In6Te2Se3S (space group Cm), sheet, 1 layer
functional: revPBE+D3(BJ)
remark: doubtful: it includes the strain energy of another functional's geometry
E_form: -0.3 eV/atom

HfTa2Nb2C5 (space group Cm)
functional: r²SCAN
E_form: -0.8 eV/atom